Simulation summary

crystal, system, method, remark, conduction-band offset from the electrode Fermi level (P away from the interface) [eV], n-type Schottky barrier with polarisation pointing towards the interface [eV], EF − EV at the interface that the polarisation points away from [eV], hole SBH at the interface on the head side of the polarization vector [eV]
tetragonal (P4mm) PbTiO₃(001) sandwiched between short-circuited Pt(001) electrodes, "17 cation planes thick, ending in PbO, fcc Pt strained to fit the film, abrupt single-domain model, with Ba in place of all the outermost cations at its top interface, polarized away from the top interface", PBEsol with a finer k-mesh on r2SCAN+rVV10 geometries, the same calculation in HSE06 missed its lab check, 1.30, 0.80, 0.39, 0.88
tetragonal (P4mm) KNbO₃(001) sandwiched between short-circuited Ag(001) electrodes, "17 cation planes thick, ending in NbO2, fcc Ag strained to fit the film, started as one domain, polarity named as it started", HSE06 band edges on the r2SCAN+rVV10 line-up, "this method missed its lab check; the film split into two opposed domains, so its polarization and field are only means; sensitive to the k-mesh; carriers spilled into the film in r2SCAN+rVV10, so barriers and fields reflect a pinned band edge, not the interface; rough, as the potential in the film isn't linear", -0.25, -0.20, 3.12, 3.07